Computed values

Crystal & Space group & Case & Functional & Result \\
\hline
SrCa$_{3}$Al$_{6}$O$_{13}$ & #160 & - & SevenNet-l3i5 (machine-learned potential) & ΔE$_{f}$ -3.04 eV per atom \\
Ba$_{4}$SnPb$_{3}$S$_{8}$ & #1 & - & r²SCAN & hole effective mass (harmonic mean over directions) 0.737 mₑ; alloy formation enthalpy from the P21/c parent compounds BaSnS$_{2}$ and BaPbS$_{2}$ 3.725 meV/atom \\
Sr$_{4}$AlTaO$_{8}$ & #12 & - & SevenNet-0 (machine-learned potential) & G$_{Hill}$ 67.97 GPa; Hill-averaged Young's modulus 171.5 GPa \\
SnGeSb4Te8 & P-1 & neutral Ge-on-Sb antisite (site 2 of 2), 28-atom cell & GGA-PBEsol & average outward displacement of the defect's nearest neighbors -0.101 Å; maximum atomic displacement in the host lattice 0.164 Å \\
In$_{2}$GaSb$_{2}$As & #8 & Mg at the Ga position (Mg$_\text{Ga}$), 1 in 6 & PET-MAD-S 1.6 (machine-learned potential) & energy of substitution -0.03 eV \\
Mo3S4SeTe & Cm & I substituting for S (site 1 of 4), 1 in 20 & r2SCAN+D3(BJ) & length of lattice vector a 13.31 Å; cell length b 3.264 Å; cell length c 9.924 Å; average nearest-neighbor distance at the 3-coordinate dopant site 2.723 Å; relative change in mean atomic volume 2.630 % \\
CoNiSi$_{4}$ & #166 & neutral Ni on the Si site (Ni$_\text{Si}$) (4-fold site), 24-atom cell, from the pure elements & LDA & ΔE$_{f}$ 0.96 eV \\
(10$\bar{1}$0)-oriented HfZr$_{2}$N$_{3}$ surface & #164 & 11.2 Å film & PET-OMAD-S (machine-learned potential) & E$_{surf}$ 2.77 J/m² \\